Compound & System & Functional & Remark & IR band intensity per simulation cell (electric field along the surface normal) [km/mol] \\
\hline
(101)-oriented alpha-cristobalite SiO$_{2}$ with 4.9 Q3 Si-OH surface sites per nm² & band of the scissor of CH2 bonded to C and Mo (one mode per cell) at the reacting site after the step O-MoCl4* + BEt3 → O-MoEtCl3* + BEt2Cl (earlier: MoCl5 binds at O-H and loses Cl as HCl), slab model with a cell area of 1.6 nm² & r²SCAN+rVV10 & not checked against measurements; the product may have lower forms & 3.5 \\